Computed values

KLiYF5 (space group P21/c) by DFT-r2SCAN => constant-volume specific heat capacity at 298 K 0.745 kJ/(kg K)
Ag1 La1 Mo2 O8 (space group I-4) by DFT-r2SCAN => constant-volume specific heat capacity at 298 K 0.407 kJ/(kg K)
Cl8 Na2 Ti3 (space group C2/m) by r²SCAN+U => constant-volume specific heat capacity at 298 K 0.643 kJ/(kg K)
ordered CuIn<sub>0.5</sub>Ga<sub>0.5</sub>Te<sub>2</sub> (space group I-42m) by r²SCAN+rVV10 => constant-volume specific heat capacity at 298 K 0.234 kJ/(kg K)
BaMg2F6 (space group P4/mmm) by DFT-r2SCAN => constant-volume specific heat capacity at 298 K 0.638 kJ/(kg K)
La3 N1 O1 S2 (space group C2/m) by DFT-r2SCAN => constant-volume specific heat capacity at 298 K 0.305 kJ/(kg K)
Al1 Nb1 O4 (space group P2/c) by DFT-r2SCAN => constant-volume specific heat capacity at 298 K 0.568 kJ/(kg K)
Ba7Sn(BO3)6 (space group R-3) by DFT-r2SCAN => constant-volume specific heat capacity at 298 K 0.388 kJ/(kg K)